With rev-vdW-DF2, we obtain for the reaction Ru(cymene)(tmm)* → Ru(cyclo[C(C(CH3)2)CHCHC(CH3)CHCH])(tmm)* + H* on Ru(0001) precovered with 7.5 NH per nm² (1.59 nm² cell, cymene: p-cymene, tmm: trimethylenemethane) (remark: this method missed its lab check on clean surfaces' barriers; the layer has a lower arrangement that the search missed; it binds differently on the clean surface) a ΔΔE_TS (covered − clean, each vs. gas phase) of 1.63 eV.
Calculations on the reaction RhCp(CO)2* + O* → Rh(CO)2* + cyclo[CH(O)CHCHCHCH]* on Rh(211) precovered with 7.9 O per nm² (1.78 nm² cell) with optB88-vdW//rev-vdW-DF2 (remark: the same calculation in rev-vdW-DF2 missed its lab check on clean surfaces' barriers; the layer rearranges into a higher form than its reference, and a lower one may exist; the clean surface's cell may differ in width) yield a ΔΔE_TS (covered − clean, each vs. gas phase) of 3.00 eV.